Simulation summary

## tetragonal GdOs2Si2 (I4/mmm), Fe_Os defect, 1 in 10
GGA-PBEsol results
density of states within about 0.4 eV of the Fermi energy: 0.645 states/eV per atom
electron spin polarization in an energy window around E_F: -6.03 %
total spin moment per cell: 35.19 Bohr magnetons
largest local magnetic moment (spin contribution): 7.008 Bohr magnetons

## Ti6N (P-31m)
vdW-DF-cx results
density of states within about 0.4 eV of the Fermi energy: 0.994 states/eV per atom

## tetragonal Pt2CuGa (I4/mmm), Ga_Cu^{0} defect, 32-atom cell
r²SCAN+SOC results
density of states within about 0.4 eV of the Fermi energy: 0.240 states/eV per atom

## InGa5TeSe5, sheet
DFT-LDA results
remark: doubtful
valence band maximum below the vacuum level: 5.70 eV

## tetragonal MgCoNi2N (P4/mmm), v_Co^{0} defect, 30-atom cell, from the pure elements
MACE-MPA-0 (machine-learned potential) results
ΔE_f: 0.27 eV

## rhombohedral Ta4Mo (R-3m)
GGA-PBEsol results
density of states within about 0.2 eV of the Fermi energy: 1.062 states/eV per atom

## monoclinic Sc5ZrP6 (C2/m), v_P^{0} defect (site 2 of 2), 36-atom cell, from the pure elements
GGA-PBEsol results
ΔE_f: 3.16 eV

## triclinic Ga3Al2BAs6 (P1), Pb_Al defect (site 1 of 2), 1 in 4
MACE-MPA-0+D3(BJ) (machine-learned potential) results
substitutional energy: 1.57 eV

## tetragonal Y2RhPd (P4/mmm)
r²SCAN results
density of states within about 0.4 eV of the Fermi energy: 0.536 states/eV per atom

## orthorhombic CsNa2Bi (Pmmn), v_Cs^{0} defect, 32-atom cell
optB88-vdW results
calculated energy separation between the highest filled and lowest empty states: 0.000 eV

## SnZrO3 (R-3)
r²SCAN+rVV10 results
remark: doubtful
electron effective mass m*: 0.96 m0

## Pd2AuBi, (110) film, about 9 Å thick
HSE12s results
electron work function: 4.66 eV

## monoclinic CsThS2F (P21/m), (010) surface, 10.4 Å film
GGA-PBEsol results
valence band maximum below the vacuum level: 4.43 eV

## Au3Cu (Pmmn), (001) surface, 9.8 Å film
PET-OMat-S (machine-learned potential) results
specific surface energy: 0.79 J m⁻²

## orthorhombic AgInS2 (Pmn21), As_S defect (next to 1 Ag and 3 In), 1 in 16
GGA-PBEsol results
substitutional energy: 0.67 eV

## Pd5Ni (P4/mmm), (101) surface, 10.6 Å film
HISS results
calculated E_gap: 0.00 eV